DFT results

Mg₃Hg₂Se₅(423̄) surface (C2, No. 5) by r2SCAN+rVV10 => surface energy 0.50 J/m²
delafossite PdRhO₂(011̄2) surface by DFT-r2SCAN => surface energy 1.23 J/m²
KPb₄Se₅(311̄) surface (C2/m, No. 12) by r2SCAN+rVV10 => surface energy 0.41 J/m²
LaAg₂Al₂(112) surface (P4/nmm, No. 129) by DFT-r2SCAN => surface energy 1.07 J/m²
La₃IrPt(201) surface (C2/m, No. 12) by DFT-r2SCAN => surface energy 0.84 J/m²
YScO₂(022̄1) surface (R3̄m, No. 166) by DFT-r2SCAN => surface energy 1.09 J/m²
AgZnAl2 (R-3m), (11-20) surface by DFT-r2SCAN => surface energy 0.92 J/m²
LaMg4Cu2 (P42/mnm), (701) surface by DFT-r2SCAN => surface energy 1.00 J/m²
Nd₅Se₄(101̄4) surface (R3̄m, No. 166) by DFT-r2SCAN (remark: perhaps lowered by a distortion) => surface energy 0.67 J/m²
Sn8Ge15RuO48 (P1), (010) surface by DFT-r2SCAN => surface energy 0.82 J/m²
Ag₂HgGeTe₄(101) surface (I4̄2m, No. 121) by r2SCAN+rVV10 (remark: perhaps lowered by a distortion) => surface energy 0.36 J/m²
AgPtAsS₂(130) surface (Cmc2₁, No. 36) by r2SCAN+rVV10 => surface energy 0.86 J/m²
V₅Si₃(211) surface (I4/mcm, No. 140) by DFT-r2SCAN => surface energy 2.61 J/m²
Ni₄Ta₂O₉(101̄1) surface (P3̄c1, No. 165) by DFT-r2SCAN => surface energy 1.25 J/m²
ScTeSe4 (C2/m), (31-1) surface by rev-vdW-DF2 => surface energy 0.29 J/m²
Co₅SiB₂(112) surface (I4/mcm, No. 140) by DFT-r2SCAN => surface energy 2.36 J/m²
AgCdInS₃(310) surface (C222₁, No. 20) by r2SCAN+rVV10 => surface energy 0.58 J/m²
Cd₅Al₂Te₈(112) surface (I4̄m2, No. 119) by r2SCAN+rVV10 => surface energy 0.38 J/m²
Gd3InSi (Cmmm), (110) surface by DFT-r2SCAN => surface energy 1.10 J/m²
Ag₂Al₂TeSe₃(001) surface (C2, No. 5) by r2SCAN+rVV10 => surface energy 0.47 J/m²
GeSi₂Se₆(110) surface (Ibam, No. 72) by r2SCAN+rVV10 => surface energy 0.12 J/m²
Pb₁₅CdTe₁₆(100) surface (Im3̄m, No. 229) by DFT-r2SCAN => surface energy 0.22 J/m²
Ag2HgGeSeS3 (Cm), (110) surface by DFT-r2SCAN => surface energy 0.30 J/m²
Sc₃SiS₂(131) surface (C2/m, No. 12) by DFT-r2SCAN => surface energy 0.72 J/m²
Tl₂₄PbHg₇Br₄₀(101) surface (I4̄m2, No. 119) by DFT-r2SCAN => surface energy 0.11 J/m²
BiGaO3 (Pcca), (010) surface by r2SCAN+rVV10 => surface energy 0.80 J/m²
MnFeGa₂(221) surface (P4/mmm, No. 123) by DFT-r2SCAN => surface energy 1.49 J/m²
Ba₂₄Zr₅WO₃₆(210) surface (P3̄, No. 147) by DFT-r2SCAN => surface energy 0.62 J/m²
ScZr₃N(100) surface (Pm3̄m, No. 221) by DFT-r2SCAN => surface energy 1.58 J/m²
CaZrN₂(101̄4) surface (R3̄m, No. 166) by r2SCAN+rVV10 => surface energy 1.28 J/m²
NaLuTe₂(101̄7) surface (R3̄m, No. 166) by r2SCAN+rVV10 => surface energy 0.49 J/m²
PbIn₂O₅(100) surface (Cmcm, No. 63) by DFT-r2SCAN => surface energy 0.81 J/m²